β-Si3N4(0001) surface with 6.0 NH2/nm² and 6.0 NH/nm², reaction N-SiH2I* + H → N-SiHI* + H2 (hydrogen abstraction by a radical; following N-H* + SiH2I2 → N-SiH2I* + HI; the grafted Si is bonded to one NH of the surface), 1.50 nm² cell by r2SCAN+rVV10 (remark: not checked against measurements) => reaction energy (from the separated reactants to the separated products) -0.78 eV, reaction energy (from the separated reactants to the adsorbed products, before desorption) -0.83 eV, desorption energy of the gaseous product 0.05 eV
a-InGaZnO (In:Ga:Zn = 1:1:2), Zn atom (bonded to 4 O; 2.77 Å from the defect) at interstitial H (charge +1; as a hydroxyl; nearest metals Ga at 2.4 Å, Zn at 2.5 Å, Zn at 2.6 Å, Zn at 2.8 Å and Ga at 2.9 Å) by r2SCAN (remark: not checked against measurements; a learned potential made the glass; without the cell's charged background, about 0.2 eV higher per unit of positive charge; with the core hole its sign may differ) => initial-state Zn 1s binding-energy shift (relative to its element's mean in the defect-free film) 0.00 eV, initial-state Zn 1s binding-energy shift (relative to the same atom without the defect) 0.03 eV
polar o-HfO2 with 3.12% of the cations replaced by Ca and 1.56% of the O sites left vacant as compensation, (001) film at -3% biaxial strain, one quasi-random Hf31CaO63 cell, uniform polarization reversal with the polar and spacer layers swapping roles by HSE06 on r2SCAN+rVV10 geometries => calculated band gap (at the transition state) 5.54 eV
a-InGaZnO (In:Ga:Zn = 2:1:3), O atom (bonded to 1 In and 3 Zn; to 1 In, 1 Ga and 2 Zn without the defect; 1.92 Å from the defect) at an O vacancy holding two H (charge +2; as one H on metal and a hydroxyl; the missing O was bonded to 1 In and 3 Zn; nearest metals Zn at 1.7 Å, Zn at 2.2 Å, Zn at 2.2 Å, In at 2.5 Å and Zn at 3.0 Å) by r2SCAN (remark: such values missed their lab check; a learned potential made the glass) => quadrupole coupling C_Q of ¹⁷O 1.65 MHz, field-gradient asymmetry η 0.30
bare Cu(111) surface relative to amorphous SiO2 with 4.1 OH nm⁻², initial uptake of HfCl4 after the inhibitor bis(dimethylamino)dimethylsilane (100 Pa; a layer with a one-molecule gap in each cell wherever it stays), precursor at 10 Pa by transition-state theory on optB88-vdW//r2SCAN+rVV10 (no better than guessing on published processes) (remark: r2SCAN+rVV10 missed its lab check on sticking probabilities; first steps on ideal surfaces, not a film's selectivity; one patch of a glass that a learned potential made; the limits are for a further step that takes 1 s or no time; the slab has a lower form; this approach missed its lab check on selectivity; uptake on SiO2 may be too high) => lower limit of log10 of the uptake rate on Cu(111) over that on SiO2 (150 °C) -8.0, lower limit of log10 of the uptake rate on Cu(111) over that on SiO2 (250 °C) -9.1, lower limit of log10 of the uptake rate on Cu(111) over that on SiO2 (350 °C) -9.6, upper limit of log10 of the uptake rate on Cu(111) over that on SiO2 (150 °C) 0.1, upper limit of log10 of the uptake rate on Cu(111) over that on SiO2 (250 °C) 0.5, upper limit of log10 of the uptake rate on Cu(111) over that on SiO2 (350 °C) 1.0
W (Im-3m), free-standing (110) nanofilm (thickness 1.35 nm), 6 atomic layers, 300 K, current along [1-1-1] by RPBE on rescaled r2SCAN geometries (remark: not checked against measurements) => ballistic conductance per width (Fermi level shifted by -0.2 eV) 19.0 G₀/nm, ballistic conductance per width (Fermi level shifted by -0.1 eV) 18.7 G₀/nm, ballistic conductance per width (Fermi level shifted by +0.1 eV) 20.2 G₀/nm, ballistic conductance per width (Fermi level shifted by +0.2 eV) 22.0 G₀/nm
diffusion of the Ti self-interstitial along the metastable form of the coincidence interface of C54 TiSi2(001) with N-terminated wurtzite AlN(000-1), matched at 4:9 surface cells, rotated by 0.1°, AlN strained by 2.5% and 1.9%, with a the shortest axis and c the longest by PBEsol (remark: the same calculation in r2SCAN missed its lab check; an idealized interface; the defect's lowest form includes an antisite, and might come apart; a path might leave an antisite behind; not relaxed in its magnetic state; the clean interface may be only metastable) => migration barrier (along [110]) 2.29 eV, migration barrier (in the plane, perpendicular to [110]) 2.45 eV, migration barrier in the easiest direction minus the bulk's 1.21 eV, migration barrier in the easiest direction minus the bulk's, plus the segregation energy -2.55 eV
fluorosilicate glass (SiOF) with 7% F (modelled as Si36F8O68), one NH3 molecule, at one cell's lowest site, centred 2.16 Å from the nearest atom of the undisturbed glass, closest contact H to F 2.01 Å by r2SCAN+rVV10 (remark: not checked against measurements; the glass is a bond-switching model) => solution energy (from the free gas, negative if bound) -0.47 eV, zero-point correction to the solution energy 0.16 eV
C (Fd-3m), F on C's site, charge +1 by r2SCAN => on-site force constant of F (softest direction) 9.5 eV/Å², on-site force constant of F (intermediate direction) 9.5 eV/Å², on-site force constant of F (stiffest direction) 13.2 eV/Å²
amorphous indium zinc oxide with an atomic In:Zn ratio of 5:1, In atom (bonded to 4 O and 1 H; to 6 O without the defect; 1.90 Å from the defect) at interstitial H (charge -1; as H on metal; nearest metals Zn at 1.6 Å, In at 1.9 Å, In at 2.9 Å, Zn at 3.1 Å and In at 3.5 Å) by r2SCAN (remark: such values missed their lab check, which had only other elements; a learned potential made the glass; usually not the lowest form at this charge) => quadrupole coupling C_Q of ¹¹⁵In 354 MHz, field-gradient asymmetry η 0.55
CHOH(ads) → HCO(ads) + H(ads) on NiAl(110) with mixed Al/Ni termination by rev-vdW-DF2 => O-H distance in the transition state (breaking bond) 1.35 Å, magnitude of the transition state's imaginary frequency (rigid slab) 1203 cm-1, net Bader charge on the adsorbate in the transition state -1.28 e, zero-point correction to the forward barrier -0.19 eV
bare C54 TiSi2(001) surface, reaction MoO2Cl2 → MoO2Cl* + Cl* at a full inhibitor layer of butanal (bound by butanal → C4H7O* + H*; 3.8 per nm²), less one molecule per cell,, 1.57 nm² cell, gas at 10 Pa by transition-state theory on rev-vdW-DF2//r2SCAN+rVV10 (remark: not checked against measurements; an unconfirmed saddle; the inhibitors move aside, over an unknown barrier; the slab has a lower form; with estimated vibrations) => Arrhenius activation energy of the reaction from the adsorbed state (400 °C) 0.83 eV, log10 of the rate constant of the reaction from the adsorbed state in s⁻¹ (400 °C) 7.0, log10 of the forward rate per site in s⁻¹, ignoring the reverse reaction (400 °C) 4.2